Fe3K4F12 (space group #12)
functional: DFT-HSE06
computed energy band gap: 2.1 eV

TaTlLi2S4 (space group #121)
functional: DFT-HSE06
computed energy band gap: 2.8 eV